According to optPBE-vdW, a neutral Cu-on-Al antisite defect (Cu_Al) in ordered CuIn0.5Al0.5S0.5Se1.5 [P1] (40-atom cell, from the pure elements) (remark: doubtful: it includes the strain energy of another functional's geometry) has a formation energy of 2.12 eV.
At the HSE06 level, BeMn4Sn7 [Immm] (middle pair) (remark: doubtful: it includes the strain energy of another functional's geometry) shows an interaction energy of the pair (negative for attraction) of -0.437 eV.
At the r²SCAN level, ZrAuCu [P-6m2] shows a formation energy of -0.40 eV/atom.
According to PBEsol, substitutional Ga on the Al site (Ga_Al) (site 2 of 2) in Al2N8Sn3Zn3 [P-4] (1 in 4) has a calculated widest gap near the Fermi level of 0.478 eV and a calculated gap between filled and empty levels of 0.478 eV.
At the SevenNet-0 (machine-learned potential) level, the (0001) surface plane of Co3Ti4 [P6_3/m] (4.2 Å film) shows a surface energy of 1.29 J/m2.
According to PBEsol, Br3CdIn [Pnma] has a calculated band gap of 1.91 eV.
At the r²SCAN level, the (100) surface plane of CoPTe [Pca2_1] (11.6 Å film) shows an electron affinity of 4.69 eV.
According to HISS, the (010) surface plane of alpha-OsP4 [P2_1/c] (4.7 Å film) (remark: doubtful: it includes the strain energy of another functional's geometry) has a surface energy of 1.82 J/m2.
At the LDA level, La2Ni2Ga [P4/mbm] (remark: doubtful: it includes the strain energy of another functional's geometry) shows a formation energy of -0.35 eV/atom.
At the PBEsol level, the (010) surface plane of ordered In0.8Ga0.2As0.4Sb0.6 [Imm2] (8.9 Å film) shows an electron affinity of 4.25 eV.
According to LDA, Ga6S2SeTe3 [Cm] has a hole mass (harmonic mean over directions) of 0.378 m_e.
At the MGGAC level, substitutional Rh on the Fe site (Rh_Fe) in Al2Fe [Fddd] (1 in 16) (remark: doubtful: the moment doesn't fit the electron count, so bands are partly filled on this k-mesh) shows a net spin moment of the cell of 18.85 μB and a largest spin moment on one atom of 1.766 μB.
According to PET-OMAD-S (machine-learned potential), HgMg2Sn3Te8Zn2 [C2] has a formation energy of -0.25 eV/atom.
According to r²SCAN, the (100) surface plane of CGe2Si2 [Imm2] (5.4 Å film) has a mean distance to the nearest neighbour of 2.079 Å and a shortest distance between two atoms of 1.458 Å.
At the LDA level, Co4FeNi7 [P-1] shows a density of states within about 0.4 eV of the Fermi level of 1.192 states/eV per atom, a spin polarisation near the Fermi level of -57.79 % and a largest spin moment on one atom of 2.692 μB.
According to r2SCAN-L, a neutral In monovacancy (V_In) in BIn3N4 [P-43m] (64-atom cell, from the pure elements) (remark: doubtful: it includes the strain energy of another functional's geometry) has a formation energy of 4.54 eV.